{"formula": "low-density a-InGaZnO4 model with ρ = 5.24 g·cm⁻³", "case": "Zn atom (neighbours O at 1.93, 1.96 and 2.00 Å; H at 1.62 Å; nearest metal Ga at 2.95 Å; 1.62 Å from the defect) at an O vacancy holding one H (charge +1; as H on metal; the missing O was bonded to 1 Ga and 2 Zn; nearest metals Ga at 1.6 Å, Zn at 2.0 Å, Zn at 2.1 Å, Zn at 3.4 Å and Ga at 3.6 Å)", "xc": "r²SCAN ΔSCF", "remark": "not checked against measurements; a learned potential made the glass; without the cell's charged background, about 0.2 eV higher per unit of positive charge", "XPS chemical shift ΔEb of the Zn 2p level relative to its mean in the defect-free film [eV]": 0.15}
{"formula": "a-GaZnO (Ga:Zn = 1:1)", "case": "Zn atom (neighbours O at 1.88, 1.98 and 2.01 Å; H at 1.61 Å; nearest metal Zn at 3.15 Å; 1.61 Å from the defect) at an O vacancy holding one H (charge +1; as H on metal; the missing O was bonded to 1 Ga and 3 Zn; nearest metals Zn at 1.7 Å, Zn at 1.8 Å, Zn at 2.6 Å, Ga at 3.2 Å and Ga at 3.2 Å)", "xc": "r²SCAN ΔSCF", "remark": "not checked against measurements; a learned potential made the glass; includes a lasting rearrangement of the glass; without the cell's charged background, about 0.2 eV higher per unit of positive charge", "XPS chemical shift ΔEb of the Zn 2p level relative to its mean in the defect-free film [eV]": 0.11}